1. thermal ALD of ruthenium films on Ru(0001) from RuH₂(PF₃)₄, with CH₃CH(CH₃)OH as the second reactant, doses: 10 Pa for 2 s then 100 Pa for 10 s, with 5 s purges: a mean-field microkinetic model on rev-vdW-DF2 (worse than guessing on published processes) (remark: this model missed its lab check; no growth of Ru, with solid C favoured; that may be false, as this functional puts deposition too far uphill) net growth per cycle (GPC) of Ru at 100 °C 0.13 atoms/nm², net growth per cycle (GPC) of Ru at 200 °C 0.00 atoms/nm²